{"compound": "CrMnRuSi", "space_group": "F-43m, #216", "method": "DFT-r2SCAN", "ε_1 at 633 nm": 14, "Im(ε) at 633 nm": 20}
{"compound": "La2InAl3", "space_group": "Fmmm", "method": "DFT-r2SCAN", "ε_1 at 633 nm": 3.7, "Im(ε) at 633 nm": 16}
{"compound": "La2Pd4AuGe3", "space_group": "P-4m2", "method": "DFT-r2SCAN", "ε_1 at 633 nm": -2.5, "Im(ε) at 633 nm": 12}
{"compound": "Ga4Rh5Y2", "space_group": "Fmmm, #69", "method": "DFT-r2SCAN", "ε_1 at 633 nm": -3.6, "Im(ε) at 633 nm": 18}
{"compound": "AlCaMg11", "space_group": "C2/m, #12", "method": "DFT-r2SCAN", "ε_1 at 633 nm": -28, "Im(ε) at 633 nm": 16}
{"compound": "Rh5Te8", "space_group": "P-3m1, #164", "method": "DFT-r2SCAN", "ε_1 at 633 nm": -1.5, "Im(ε) at 633 nm": 18}
{"compound": "In2Pt9Y", "space_group": "P4/mmm, #123", "method": "DFT-r2SCAN", "ε_1 at 633 nm": 2.4, "Im(ε) at 633 nm": 35}
{"compound": "GaInTe", "space_group": "P3m1, #156", "method": "r2SCAN+rVV10", "ε_1 at 633 nm": -17, "Im(ε) at 633 nm": 50}
{"compound": "BaS2SeTi", "space_group": "C2221, #20", "method": "DFT-r2SCAN", "ε_1 at 633 nm": 11, "Im(ε) at 633 nm": 6.2}
{"compound": "Ga4Y", "space_group": "P21/m, #11", "method": "DFT-r2SCAN", "ε_1 at 633 nm": 5.5, "Im(ε) at 633 nm": 29}
{"compound": "Rh7Te", "space_group": "Fm-3m, #225", "method": "DFT-r2SCAN", "ε_1 at 633 nm": -22, "Im(ε) at 633 nm": 36}
{"compound": "Pd2PtSn4", "space_group": "C2/m, #12", "method": "DFT-r2SCAN", "ε_1 at 633 nm": -6.3, "Im(ε) at 633 nm": 20}
{"compound": "In5Pt2Sc4", "space_group": "P2/m, #10", "method": "DFT-r2SCAN", "ε_1 at 633 nm": -4.2, "Im(ε) at 633 nm": 17}
{"compound": "HfPdIn", "space_group": "P-62m", "method": "DFT-r2SCAN", "ε_1 at 633 nm": 8.4, "Im(ε) at 633 nm": 25}
{"compound": "BaMgAg", "space_group": "P-62m", "method": "DFT-r2SCAN", "ε_1 at 633 nm": -10, "Im(ε) at 633 nm": 13}
{"compound": "AsGe3La2Pd4", "space_group": "P4mm, #99", "method": "DFT-r2SCAN", "ε_1 at 633 nm": 0.96, "Im(ε) at 633 nm": 11}